Computed values

Hg4S3Te in R3m by vdW-DF2 -> VRH shear modulus G 9.34 GPa, Young's modulus (Voigt–Reuss–Hill average) 25.73 GPa, single-crystal elastic constant C11 51.43 GPa, single-crystal elastic constant C12 27.90 GPa, single-crystal elastic constant C13 24.54 GPa, single-crystal elastic constant C33 57.38 GPa
Al2CuCo3 in P4mm by MACE-MPA-0 (machine-learned potential) -> VRH shear modulus G 70.08 GPa, Young's modulus (Voigt–Reuss–Hill average) 182.7 GPa, single-crystal elastic constant C11 202.7 GPa, single-crystal elastic constant C12 113.9 GPa, single-crystal elastic constant C13 142.5 GPa, single-crystal elastic constant C33 193.8 GPa
Au3CuI4 in P-43m by N12 -> VRH shear modulus G 8.41 GPa, Young's modulus (Voigt–Reuss–Hill average) 23.50 GPa, highest Γ-point phonon frequency of the simulation cell 118.8 cm-1, alloy formation enthalpy from the F-43m parent compounds CuI and AuI 5.478 meV per atom, Poisson's ratio (Hill) 0.397, vL (polycrystal) 2.546 km s⁻¹
BaCuSbSe3 in P21/m by PET-MAD-S 1.6 (machine-learned potential) -> VRH shear modulus G 21.05 GPa, Young's modulus (Voigt–Reuss–Hill average) 53.35 GPa, Poisson's ratio (Hill) 0.267, vL (polycrystal) 3.436 km s⁻¹, aggregate shear-wave velocity VS 1.936 km s⁻¹, Debye temperature from elastic constants 212.2 K
Al3AgLa2CaGe2 in Amm2 by PET-OMat-S (machine-learned potential) -> VRH shear modulus G 37.43 GPa, Young's modulus (Voigt–Reuss–Hill average) 93.80 GPa, Poisson's ratio (Hill) 0.253, vL (polycrystal) 4.634 km s⁻¹, aggregate shear-wave velocity VS 2.664 km s⁻¹, Debye temperature from elastic constants 310.6 K
Mg3BaTe4 in P63/mmc by SevenNet-0 (machine-learned potential) -> VRH shear modulus G 19.22 GPa, Young's modulus (Voigt–Reuss–Hill average) 49.98 GPa, single-crystal elastic constant C11 65.87 GPa, single-crystal elastic constant C12 29.55 GPa, single-crystal elastic constant C13 28.85 GPa, single-crystal elastic constant C33 68.94 GPa
NiTaGe in P63mc by PET-OMat-S (machine-learned potential) -> VRH shear modulus G 84.54 GPa, Young's modulus (Voigt–Reuss–Hill average) 218.8 GPa, single-crystal elastic constant C11 294.8 GPa, single-crystal elastic constant C12 134.9 GPa, single-crystal elastic constant C13 113.7 GPa, single-crystal elastic constant C33 283.3 GPa
PdAgCo8 in C2/m by MACE-MPA-0 (machine-learned potential) -> VRH shear modulus G 72.47 GPa, Young's modulus (Voigt–Reuss–Hill average) 189.7 GPa, highest Γ-point phonon frequency of the simulation cell 258.1 cm-1, alloy formation enthalpy from the Immm parent compounds Co4Pd and Co4Ag 4.443 meV per atom, Poisson's ratio (Hill) 0.308, vL (polycrystal) 5.305 km s⁻¹
Sc3BSn in Pm-3m by GGA-PBEsol -> VRH shear modulus G 73.00 GPa, Young's modulus (Voigt–Reuss–Hill average) 171.9 GPa, single-crystal elastic constant C11 208.1 GPa, single-crystal elastic constant C12 29.06 GPa, single-crystal elastic constant C44 63.68 GPa, Poisson's ratio (Hill) 0.177
Al2CaC2 in P-3m1 by PET-MAD-S 1.6 (machine-learned potential) -> VRH shear modulus G 106.3 GPa, Young's modulus (Voigt–Reuss–Hill average) 248.3 GPa, single-crystal elastic constant C11 289.8 GPa, single-crystal elastic constant C12 55.65 GPa, single-crystal elastic constant C13 51.46 GPa, single-crystal elastic constant C33 230.5 GPa
Sc3As2S in Immm by GGA-PBEsol -> VRH shear modulus G 64.76 GPa, Young's modulus (Voigt–Reuss–Hill average) 159.0 GPa, Poisson's ratio (Hill) 0.227, vL (polycrystal) 6.291 km s⁻¹, aggregate shear-wave velocity VS 3.737 km s⁻¹, Debye temperature from elastic constants 462.5 K
Ir2Mn in Cmmm by MACE-MPA-0 (machine-learned potential) -> VRH shear modulus G 158.4 GPa, Young's modulus (Voigt–Reuss–Hill average) 390.4 GPa, Poisson's ratio (Hill) 0.232, vL (polycrystal) 5.108 km s⁻¹, aggregate shear-wave velocity VS 3.016 km s⁻¹, Debye temperature from elastic constants 413.1 K
BaGeP in P-6m2 by PET-MAD-S 1.6 (machine-learned potential) -> VRH shear modulus G 11.77 GPa, Young's modulus (Voigt–Reuss–Hill average) 32.61 GPa, single-crystal elastic constant C11 62.22 GPa, single-crystal elastic constant C12 58.54 GPa, single-crystal elastic constant C13 25.75 GPa, single-crystal elastic constant C33 84.37 GPa
Sn2CdPbSe4 in C2/m by GGA-PBEsol -> VRH shear modulus G 23.64 GPa, Young's modulus (Voigt–Reuss–Hill average) 62.25 GPa, Poisson's ratio (Hill) 0.317, vL (polycrystal) 3.551 km s⁻¹, aggregate shear-wave velocity VS 1.839 km s⁻¹
KPN2 in Fd-3m by PET-MAD-S 1.6 (machine-learned potential) -> VRH shear modulus G 113.7 GPa, Young's modulus (Voigt–Reuss–Hill average) 282.3 GPa, single-crystal elastic constant C11 264.3 GPa, single-crystal elastic constant C12 140.7 GPa, single-crystal elastic constant C44 170.9 GPa, Poisson's ratio (Hill) 0.241
PbHgSn4S2Te4 in Cm by r2SCAN meta-GGA -> VRH shear modulus G 12.12 GPa, Young's modulus (Voigt–Reuss–Hill average) 30.38 GPa, Poisson's ratio (Hill) 0.254, vL (polycrystal) 2.397 km s⁻¹, aggregate shear-wave velocity VS 1.377 km s⁻¹
Al6PtSi2 in P-62m by MACE-MPA-0 (machine-learned potential) -> VRH shear modulus G 22.22 GPa, Young's modulus (Voigt–Reuss–Hill average) 62.01 GPa, single-crystal elastic constant C11 138.8 GPa, single-crystal elastic constant C12 94.68 GPa, single-crystal elastic constant C13 74.93 GPa, single-crystal elastic constant C33 127.2 GPa
HfMnN2 in P3m1 by SevenNet-0 (machine-learned potential) -> VRH shear modulus G 59.92 GPa, Young's modulus (Voigt–Reuss–Hill average) 160.9 GPa, single-crystal elastic constant C11 267.6 GPa, single-crystal elastic constant C12 125.8 GPa, single-crystal elastic constant C13 120.1 GPa, single-crystal elastic constant C33 264.4 GPa
Ti4C2GeAl in P-6m2 by SevenNet-l3i5 (machine-learned potential) -> VRH shear modulus G 70.23 GPa, Young's modulus (Voigt–Reuss–Hill average) 180.0 GPa, single-crystal elastic constant C11 238.9 GPa, single-crystal elastic constant C12 93.60 GPa, single-crystal elastic constant C13 81.83 GPa, single-crystal elastic constant C33 242.4 GPa
Ga7P5Sb2 in R3m by GGA-PBEsol -> VRH shear modulus G 39.98 GPa, Young's modulus (Voigt–Reuss–Hill average) 100.8 GPa, single-crystal elastic constant C11 126.7 GPa, single-crystal elastic constant C12 46.83 GPa, single-crystal elastic constant C13 35.01 GPa, single-crystal elastic constant C33 146.8 GPa
Zn4Co3Rh in P4/mmm by PET-OMat-S (machine-learned potential) -> VRH shear modulus G 55.46 GPa, Young's modulus (Voigt–Reuss–Hill average) 148.3 GPa, single-crystal elastic constant C11 266.6 GPa, single-crystal elastic constant C12 47.38 GPa, single-crystal elastic constant C13 140.4 GPa, single-crystal elastic constant C33 181.0 GPa
SrLa2Au in P4mm by PET-OMat-S (machine-learned potential) -> VRH shear modulus G 15.42 GPa, Young's modulus (Voigt–Reuss–Hill average) 38.31 GPa, single-crystal elastic constant C11 49.93 GPa, single-crystal elastic constant C12 12.37 GPa, single-crystal elastic constant C13 15.99 GPa, single-crystal elastic constant C33 36.03 GPa
Al6P5As in C222 by PET-OMAD-S (machine-learned potential) -> VRH shear modulus G 41.35 GPa, Young's modulus (Voigt–Reuss–Hill average) 105.8 GPa, Poisson's ratio (Hill) 0.279, empirical Vickers hardness estimate 6.245 GPa, vL (polycrystal) 7.204 km s⁻¹, aggregate shear-wave velocity VS 3.988 km s⁻¹
PbZnCuAgSe4 in I-4 by PET-OMat-S (machine-learned potential) -> VRH shear modulus G 14.53 GPa, Young's modulus (Voigt–Reuss–Hill average) 39.62 GPa, single-crystal elastic constant C11 60.38 GPa, single-crystal elastic constant C12 43.17 GPa, single-crystal elastic constant C13 42.34 GPa, single-crystal elastic constant C33 58.34 GPa